Calculated properties

Q: What does DFT-HSE06 give for monoclinic In6P3SbAs2 in C2/m (remark: doubtful: the cell and its end members may not have kept one structure)?
A: The alloy formation enthalpy from the C2/m parent compounds In2PSb and In2PAs is 7.591 meV atom⁻¹.